Q: What does r²SCAN give for HfTi2InB (P4/mmm)?
A: The density of electronic states g(E) within roughly 0.2 eV on either side of the Fermi level is 0.623 states/eV per atom, the unscreened plasma energy averaged over polarisation directions is 3.231 eV, the in-plane Drude plasma frequency is 3.180 eV, the Drude plasma frequency for light polarized along c is 3.332 eV, the orientationally averaged ρλ figure of merit is 15.70 10⁻¹⁶ Ω m² and the product of resistivity and electron mean free path in the ab plane is 16.02 10⁻¹⁶ Ω m².

Q: What does PET-MAD-S 1.6 (machine-learned potential) give for Cu2HgGeS3Se (Cm)?
A: The E_form is -0.37 eV atom⁻¹.

Q: What does HSE06 give for Y3InO6 (R3)?
A: The average volume per atom is 14.0 Å3/atom.

Q: What does PBEsol give for Cu7Si (Fm-3m) (-1% [110] uniaxial strain)?
A: The average volume per atom is 11.4 Å3/atom.